Simulation summary

At the rev-vdW-DF2 level, CH2CHCHCH adsorbed on the N/Ti termination of TiN(100) shows a minimum adsorbate–surface C–Ti distance of 2.18 Å, a max. C-H bond length (adsorbate) of 1.10 Å and a length of the longest C-C bond within the adsorbed species of 1.46 Å.